Computed values

DFT-r2SCAN gives the neutral V_La defect in LaNiGa2 (space group Cmmm, no. 65) (La-rich) a formation energy of the unrelaxed defect of 4.36 eV and a total moment difference (final − initial) of 0.0 μB.

DFT-r2SCAN gives the neutral V_As defect in YAsSe (space group Pnma, no. 62) (As-rich) a formation energy of the unrelaxed defect of 1.61 eV and a total moment difference (final − initial) of 0.0 μB.

DFT-r2SCAN predicts that a neutral La vacancy in LaPdAl3 (space group I4mm) (La-rich) has a formation energy of the unrelaxed defect of 4.57 eV and a total moment difference (final − initial) of 0.0 μB.

DFT-r2SCAN predicts that the neutral V_Zr defect in HfZr4N (space group C2/c, no. 15) (site 8f at 0.1 0.41 0.95, Zr-rich) has a formation energy of the unrelaxed defect of 3.50 eV.

DFT-r2SCAN gives the neutral V_Rh defect in Y3RhIn5 (space group P-62m, no. 189) (Rh-rich) a formation energy of the unrelaxed defect of 2.22 eV and a total moment difference (final − initial) of 0.0 μB.

DFT-r2SCAN gives the neutral V_Cu defect in ZrCu4Ag (space group F-43m, no. 216) (Cu-rich) a formation energy of the unrelaxed defect of 1.27 eV and a total moment difference (final − initial) of 0.0 μB.

DFT-r2SCAN gives the neutral V_Zn defect in Ni21Zn2B20 (space group I4/mmm, no. 139) (Zn-rich) a formation energy of the unrelaxed defect of 1.19 eV and a total moment difference (final − initial) of 0.0 μB.

DFT-r2SCAN predicts that a neutral Sc vacancy in Sc5TiN6 (space group C2/m) (site 2a at 0 0 0, Sc-rich) has a formation energy of the unrelaxed defect of 7.14 eV and a total moment difference (final − initial) of 0.0 μB.

r2SCAN+rVV10 gives the neutral V_Sb defect in Ba3SbBO3 (space group P6_3/mmc, no. 194) (Sb-rich) a formation energy of the unrelaxed defect of 4.61 eV.

r2SCAN+rVV10 gives the neutral V_Cu defect in chalcopyrite CuGaTe2 (Cu-rich) a formation energy of the unrelaxed defect of 0.31 eV.

DFT-r2SCAN gives the neutral V_O defect in n = 2 Ruddlesden–Popper Sr3Ti2O7 (site 2b at 0 0 0.5, O-rich) a formation energy of the unrelaxed defect of 6.27 eV and a total moment difference (final − initial) of 0.0 μB.

DFT-r2SCAN gives a neutral N vacancy in Ba5Ti2N6 (space group P-1) (site 2i at 0.24 0.66 0.15, N-rich) a formation energy of the unrelaxed defect of 3.69 eV and a total moment difference (final − initial) of 1 μB.